Calculated properties

* CdZrO3 in Pm-3m: GGA-PBEsol lowest optical-branch frequency at the BZ center (negative for an imaginary mode) -252.2 1/cm
* BrClLi₆O₂ in P4/mmm, +1.2% uniaxial strain along [001]: GGA-PBE lowest optical-branch frequency at the BZ center (negative for an imaginary mode) 105.8 1/cm, average electronic part of the relative permittivity 3.377, directionally averaged long-wavelength refractive index 1.838, birefringence Δn (n_e − n_o) 0.000
* MoAl2 in I4/mmm: r²SCAN lowest optical-branch frequency at the BZ center (negative for an imaginary mode) 251.0 1/cm
* α-quartz SiO2 in P3221: GGA-PBEsol lowest optical-branch frequency at the BZ center (negative for an imaginary mode) 121.8 1/cm, average electronic part of the relative permittivity 2.482; vs experiment: electronic permittivity = 2.4 (α-quartz)